Calculated properties

Ti₂MoAl in Fm3̄m, #225, (110)-oriented surface, film 8.9 angstroms in thickness
functional: DFT-PBEsol
mean distance to the nearest neighbour: 2.647 Å
distance between the film's outermost nuclei: 6.668 Å
shortest distance between two atoms: 2.551 Å

Pb₂SnSSe₂ in P3m1, #156, (112̄0)-oriented surface, film 6.5 angstroms in thickness
functional: DFT-PBE
mean distance to the nearest neighbour: 2.698 Å
distance between the film's outermost nuclei: 4.250 Å
shortest distance between two atoms: 2.545 Å

MoSSe in Pnma, #62, free-standing 2D crystal, 2-layer-thick film
functional: r2SCAN+D3(BJ)
mean distance to the nearest neighbour: 2.440 Å
height between the outermost atoms: 9.843 Å
mean spacing of the layers: 6.428 Å

ordered Hf₀.₅Zr₀.₅As₂ in Pmn2₁, #31, (100)-oriented surface, film 5.5 angstroms in thickness
functional: DFT-PBEsol
mean distance to the nearest neighbour: 2.678 Å
distance between the film's outermost nuclei: 4.211 Å
shortest distance between two atoms: 2.614 Å

Ga6Se3Te2S, sheet
functional: DFT-PBEsol
mean distance to the nearest neighbour: 2.442 Å
height between the outermost atoms: 4.966 Å
lattice constant a: 6.606 Å
mean distance from Ga to its 4 nearest neighbours: 2.487 Å

hexagonal tungsten disilicide, (0001)-oriented surface, film 8.9 angstroms in thickness
functional: DFT-PBE
mean distance to the nearest neighbour: 2.498 Å
distance between the film's outermost nuclei: 6.780 Å
shortest distance between two atoms: 2.437 Å

TiGeSi in C2/c, #15, (001)-oriented surface, film 6.5 angstroms in thickness
functional: DFT-PBE
mean distance to the nearest neighbour: 2.587 Å
distance between the film's outermost nuclei: 4.758 Å
shortest distance between two atoms: 2.483 Å

La3Sc in P63/mmc, (0001) surface, 11.3 Å film
functional: DFT (LDA)
mean distance to the nearest neighbour: 3.335 Å
distance between the film's outermost nuclei: 8.418 Å
shortest distance between two atoms: 3.326 Å

WSSe in P3̄m1, #164, free-standing 2D crystal, 2-layer-thick film
functional: PBE+D3(BJ)
mean distance to the nearest neighbour: 2.454 Å
height between the outermost atoms: 9.580 Å
mean spacing of the layers: 6.375 Å

delta′-dititanium nitride in I4₁/amd, #141, (100)-oriented surface, film 8.2 angstroms in thickness
functional: DFT-PBEsol
mean distance to the nearest neighbour: 2.016 Å
distance between the film's outermost nuclei: 6.348 Å
shortest distance between two atoms: 1.984 Å

PtNi3, (111) film, about 8 Å thick, with Mn for the outermost Pt
functional: DFT-PBE
mean distance to the nearest neighbour: 2.523 Å
height between the outermost atoms: 6.386 Å
distance from a replaced site to the nearest atom of the rest of the film: 2.588 Å

half-Heusler MgPtSb, (110)-oriented surface, film 9.0 angstroms in thickness
functional: DFT-PBE
mean distance to the nearest neighbour: 2.657 Å
distance between the film's outermost nuclei: 6.993 Å
shortest distance between two atoms: 2.587 Å

PtBi2 in I4/mmm, (100) surface, 5.1 Å film
functional: DFT-PBEsol
mean distance to the nearest neighbour: 2.854 Å
distance between the film's outermost nuclei: 2.994 Å
shortest distance between two atoms: 2.802 Å

Co₂PtNi₂ in R3m, #160, (112̄0)-oriented surface, film 6.4 angstroms in thickness
functional: DFT-PBEsol
mean distance to the nearest neighbour: 2.376 Å
distance between the film's outermost nuclei: 5.403 Å
shortest distance between two atoms: 2.298 Å

Ti3AlN4 in P3m1, (11-20) surface, 8.0 Å film
functional: DFT-PBEsol
mean distance to the nearest neighbour: 1.898 Å
distance between the film's outermost nuclei: 6.734 Å
shortest distance between two atoms: 1.805 Å

Ba3Al2Si2 in Immm, (100) surface, 6.4 Å film
functional: DFT-PBEsol
mean distance to the nearest neighbour: 2.859 Å
distance between the film's outermost nuclei: 4.607 Å
shortest distance between two atoms: 2.416 Å

TiCuAl₃ in P3m1, #156, (112̄0)-oriented surface, film 8.3 angstroms in thickness
functional: DFT-PBEsol
mean distance to the nearest neighbour: 2.556 Å
distance between the film's outermost nuclei: 6.540 Å
shortest distance between two atoms: 2.375 Å

Fe3Co2, (0001) film, about 8 Å thick ({111} on the underlying cubic axes), with Pd for the outermost Co
functional: DFT-PBE
mean distance to the nearest neighbour: 2.436 Å
height between the outermost atoms: 7.554 Å
distance from a replaced site to the nearest atom of the rest of the film: 2.504 Å

CaFe2P2 in I4/mmm, (100) surface, 5.7 Å film
functional: DFT-PBEsol
mean distance to the nearest neighbour: 2.318 Å
distance between the film's outermost nuclei: 4.048 Å
shortest distance between two atoms: 2.135 Å

PtGa in P2₁3, #198, (001)-oriented surface, film 5.0 angstroms in thickness
functional: DFT-PBE
mean distance to the nearest neighbour: 2.526 Å
distance between the film's outermost nuclei: 3.127 Å
shortest distance between two atoms: 2.504 Å

yttrium platinum bismuthide in F4̄3m, #216, (110)-oriented surface, film 4.8 angstroms in thickness
functional: DFT (r2SCAN)
mean distance to the nearest neighbour: 2.712 Å
distance between the film's outermost nuclei: 2.783 Å
shortest distance between two atoms: 2.631 Å

Y₂CdZrO₆ in P2₁/c, #14, (001)-oriented surface, film 11.5 angstroms in thickness
functional: DFT-PBE
mean distance to the nearest neighbour: 2.119 Å
distance between the film's outermost nuclei: 10.24 Å
shortest distance between two atoms: 1.932 Å

AuCu3-type YSn₃ in Pm3̄m, #221, (111)-oriented surface, film 5.4 angstroms in thickness
functional: DFT (r2SCAN)
mean distance to the nearest neighbour: 3.273 Å
distance between the film's outermost nuclei: 2.765 Å
shortest distance between two atoms: 3.273 Å

Li₂TaNbN₄ in C2/m, #12, (010)-oriented surface, film 4.6 angstroms in thickness
functional: DFT (LDA)
mean distance to the nearest neighbour: 2.012 Å
distance between the film's outermost nuclei: 3.004 Å
shortest distance between two atoms: 1.957 Å